Simulation summary

We ran WC on Li4Zn4As3P (P-43m) and found that its hole effective mass (harmonic mean over directions) is 0.119 m0.
When K4PtPd (R-3m) is calculated with vdW-DF, the hole effective mass (harmonic mean over directions) is 1.519 m0.
When monoclinic GeS3SeSn (Pm, no. 6) is calculated with optB88-vdW (remark: doubtful), the hole effective mass (harmonic mean over directions) is 0.742 m0.
We ran PBEsol on monoclinic HfMg2O10Ti2Zr (Cm, no. 8) and found that its hole effective mass (harmonic mean over directions) is 3.062 m0 and its mixing enthalpy with respect to Amm2 MgZrTiO5 and Amm2 MgHfTiO5 is 0.030 meV per atom.
When monoclinic S3Se5Sn4 (Cm, no. 8) is calculated with PBE (remark: doubtful), the hole effective mass (harmonic mean over directions) is 0.653 m0.
When 2H-SSeW (P63mc, no. 186) is calculated with PBE+D3(BJ), the hole effective mass (harmonic mean over directions) is 0.712 m0.
When trigonal Ga3In9S5Se6Te (P31m, no. 157) is calculated with PBE+D3(BJ), the hole effective mass (harmonic mean over directions) is 0.207 m0 and the mixing enthalpy with respect to P3m1 In3GaSe2S2 and P3m1 In3GaSe2Te2 is -0.213 meV per atom.
We ran r2SCAN+rVV10 on a sheet of PbZnO2 (P4mm) (2 layers) and found that its hole effective mass (harmonic mean over directions) is 0.546 m0.
When BaSrZrTiO6 (Pmmm) is calculated with optB88-vdW, the hole effective mass (harmonic mean over directions) is 1.384 m0.
We ran PBE+D3(BJ) on an atomically thin sheet of gamma-InSe (3-layer) and found that its hole effective mass (harmonic mean over directions) is 1.494 m0.
We ran PBE+D4 on an atomically thin sheet of monoclinic In4SSe2Te (Cm, no. 8) (2-layer) and found that its hole effective mass (harmonic mean over directions) is 2.555 m0.
When an atomically thin sheet of Hf2O5SSn is calculated with PBEsol (remark: doubtful), the hole effective mass (harmonic mean over directions) is 0.404 m0.
When monoclinic AlAs2Ga (Cm, no. 8) is calculated with PBEsol, the hole effective mass (harmonic mean over directions) is 0.152 m0.
When trigonal Al2Ga3InN6 (P31m, no. 157) is calculated with WC, the hole effective mass (harmonic mean over directions) is 0.480 m0 and the mixing enthalpy with respect to P3m1 GaAlN2 and P3m1 GaInN2 is -22.99 meV per atom.
When In3Al2GaN6 (C2/m) is calculated with PBE, the hole effective mass (harmonic mean over directions) is 0.593 m0, the Voigt–Reuss–Hill shear modulus is 111.3 GPa, the isotropic Young's modulus in the Voigt–Reuss–Hill (VRH) scheme is 279.7 GPa, the maximum phonon frequency at Γ (simulation cell) is 574.3 1/cm and the mixing enthalpy with respect to R-3m InAlN2 and R-3m InGaN2 is 4.182 meV per atom.
When an atomically thin sheet of tetragonal AuBr (P42/ncm, no. 138) (2-layer) is calculated with vdW-DF-cx (remark: doubtful), the hole effective mass (harmonic mean over directions) is 0.410 m0.
When an atomically thin sheet of tetragonal CuI (5-layer) is calculated with r2SCAN+D3(BJ), the hole effective mass (harmonic mean over directions) is 0.534 m0.
We ran PBE on tetragonal BrCl2CsPb (P4/mmm, no. 123) and found that its hole effective mass (harmonic mean over directions) is 0.200 m0 and its maximum phonon frequency at Γ (simulation cell) is 98.75 1/cm.
When monoclinic HgS4Se4Zn7 (Pm, no. 6) is calculated with GLLB-SC, the hole effective mass (harmonic mean over directions) is 0.377 m0.
When monoclinic Ag4Al3InTe8 (C2, no. 5) is calculated with RPBE, the hole effective mass (harmonic mean over directions) is 0.240 m0.
When cubic Pb3SnTe4 (Pm-3m, no. 221) is calculated with r2SCAN+rVV10 (remark: doubtful: the gap is so narrow that the bands may be inverted), the hole effective mass (harmonic mean over directions) is 0.029 m0.
When monoclinic CO4Si (Cc, no. 9) is calculated with PBE (remark: doubtful), the hole effective mass (harmonic mean over directions) is 3.139 m0.
We ran PW91 on tetragonal Al2Ga2NP3 (I-42m, no. 121) and found that its hole effective mass (harmonic mean over directions) is 0.554 m0.
We ran PBE+D3(BJ) on monoclinic In6S2Se3Te (Cm, no. 8) and found that its hole effective mass (harmonic mean over directions) is 0.168 m0, its Voigt–Reuss–Hill shear modulus is 14.37 GPa, its isotropic Young's modulus in the Voigt–Reuss–Hill (VRH) scheme is 36.34 GPa, its maximum phonon frequency at Γ (simulation cell) is 277.5 1/cm and its mixing enthalpy with respect to R3m In2SeS and R3m In2SeTe is -2.971 meV per atom.
We ran LDA+SOC on trigonal Br6MgSn2 (P-31m, no. 162) and found that its hole effective mass (harmonic mean over directions) is 0.491 m0.
When rhombohedral CsI2Rb (R-3m, no. 166) is calculated with PBE+D4, the hole effective mass (harmonic mean over directions) is 1.287 m0.
When monoclinic AlInO3 (C2/m, no. 12) is calculated with PBEsol (remark: doubtful), the hole effective mass (harmonic mean over directions) is 0.869 m0.
We ran PBE on cubic Cd3MgS4 (Pm-3m, no. 221) (remark: doubtful: the gap is so narrow that the bands may be inverted) and found that its hole effective mass (harmonic mean over directions) is 0.492 m0.
We ran r2SCAN on HfSiSn2O8 (Immm) and found that its hole effective mass (harmonic mean over directions) is 1.683 m0.
We ran MS2 on monoclinic Ge4OSSeTe (Pm, no. 6) (remark: doubtful) and found that its hole effective mass (harmonic mean over directions) is 1.292 m0.
We ran r2SCAN on monoclinic Hf2S4Se2Zr (C2/m, no. 12) and found that its hole effective mass (harmonic mean over directions) is 0.715 m0.
When cubic BaO6PbSn2 (Fm-3m, no. 225) is calculated with PBEsol (remark: doubtful), the hole effective mass (harmonic mean over directions) is 1.131 m0.